Computed values

At the TASK level, a near-interface Se vacancy in the amorphous Al2O3/monolayer WSe2 stack (z = 1.5 Å into the ML WSe2 from interface 2, site with 3 W nearest neighbours) (remark: one site in one model; the same calculation in HSE06 missed its lab check) shows a CTL (0/-1) referenced to the VBM of single-layer WSe2 of 1.32 eV.